Simulation summary

Crystal	System	Functional	Remark	Stable charge state across the a-InGa<sub>3</sub>Zn<sub>2</sub>O<sub>8</sub> band gap [e]
O vacancy with extra H and F, near the a-HfO<sub>2</sub>/a-InGa<sub>3</sub>Zn<sub>2</sub>O<sub>8</sub> interface	at a depth of 0.7 Å in amorphous InGa<sub>3</sub>Zn<sub>2</sub>O<sub>8</sub> from interface 1	DFT-HSE06	one site in one model; shallow levels aren't counted	2
O vacancy in the vicinity of the a-InGa<sub>3</sub>Zn<sub>2</sub>O<sub>8</sub>/a-Al<sub>2</sub>O<sub>3</sub> interface	z = 1.9 Å into a-Al<sub>2</sub>O<sub>3</sub> (z = 0 at interface 2), bonding neighbors: 2 Al	DFT-HSE06	one site in one model; shallow levels aren't counted; a lower structure may be missing	2